Calculated properties

- ordered In0.25Al0.75N [Cm]: r2SCAN lattice thermal conductivity along a at 300 K by the Boltzmann equation in r2SCAN 70.31 W/(m K), lattice thermal conductivity along b at 300 K by the Boltzmann equation in r2SCAN 109.28 W/(m K), lattice thermal conductivity along c at 300 K by the Boltzmann equation in r2SCAN 77.31 W/(m K), free path beyond which half of the heat is carried at 300 K by the Boltzmann equation in r2SCAN 326.3 nm, mean lattice thermal conductivity with one isotope of each element at 300 K by the Boltzmann equation in r2SCAN 85.77 W/(m K), share of the heat-carrying phonons' scattering that is by four-phonon collisions at 300 K by the Boltzmann equation in r2SCAN 3.0 %
- Ba4ZrNb9O18 [I4/mmm]: r2SCAN root-mean-square Fermi velocity 4.96 10⁵ m/s, plasma frequency along a 3.13 eV, plasma frequency along b 3.13 eV, plasma frequency along c 0.92 eV
- CaFe2O4-type BaGd2O4: Boltzmann equation in the hybrid HSE06 share of the lattice thermal conductivity that is tunnelling between modes at 300 K by the Boltzmann equation in HSE06 10.31 %, mean width of the phonons, as a share of their frequency, at 300 K by the Boltzmann equation in HSE06 2.92 %
- Gd2Fe12P7 [Pm]: r2SCAN energy of formation -0.5 eV per atom
- Sc3ReO [C2/m]: r2SCAN energy of formation -1.4 eV per atom
- zinc-blende CoO [F-43m]: HSE06 computed least direct gap 2.51 eV
- mu-phase Ta7Fe6: r2SCAN, with independent particles film's extinction coefficient k at 193 nm 2.46, film's refractive index n at 193 nm 1.49
- Pu2ZnGa3 [P63/mmc]: r2SCAN (remark: the magnetic order is undecided) largest atomic moment 5.11 μB, magnetisation 1.15 T, size of the spin polarisation at Fermi level 40 %, lead of parallel spins over the best other order 3 meV per magnetic atom
- α-Li3AlH6, temperature: 300: Boltzmann equation in the hybrid HSE06 mean lattice thermal conductivity at 300 K by the Boltzmann equation in HSE06 6.15 W/(m K), lattice thermal conductivity in its worst direction at 300 K by the Boltzmann equation in HSE06 6.14 W/(m K), ratio of the best direction's lattice thermal conductivity to the worst's at 300 K by the Boltzmann equation in HSE06 1.00, mean width of the phonons, as a share of their frequency, at 300 K by the Boltzmann equation in HSE06 6.20 %, share of the lattice thermal conductivity that is tunnelling between modes at 300 K by the Boltzmann equation in HSE06 11.00 %
- La5Ir2O12 [C2/m]: r2SCAN volume 15 Å³ per atom
- Sr2SiO3Cl2 [I4/m]: r2SCAN shear modulus 26 GPa, Young's modulus 68 GPa
- zinc-blende MnTe, (100) face: r2SCAN (remark: may be polar) surface energy 1.4 J/m²